Calculations on the reaction O-H* + GeH4 → O-GeH3* + H2 (first ligand exchange) on α-cristobalite SiO2(101) surface with 4.9 single silanol groups/nm² (simulation cell of area 1.63 nm²) with r2SCAN+rVV10 yield an energy of the slab's highest occupied state with respect to vacuum after reaction and desorption of any gaseous byproduct of -7.93 eV, a post-reaction slab LUMO (vs. vacuum, any volatile product removed) of -1.46 eV and an outward dipole of the supercell after the reaction and removal of any gaseous by-product, minus that of the pre-reaction surface of 0.20 e Å.

With r2SCAN+rVV10, we obtain for the etch step (*Si)SiH2F + H(g) → *Si• + SiH3F(g) (H• breaking the last Si-Si back bond) on (111) surface of silicon with every outermost atom terminated by a single hydrogen atom (in-plane cell area of 1.15 nm²) (remark: its k-points omit Γ, so the gap may be too wide) an energy of the highest occupied state of the initial slab, referenced to vacuum of -5.18 eV, a pre-reaction lowest unoccupied energy level of the slab with respect to vacuum of -3.75 eV, a slab HOMO energy vs. vacuum after reaction, with any gas-phase product removed of -5.06 eV and an E_LUMO of the reacted slab (E_vac = 0, any gas product removed) of -3.96 eV.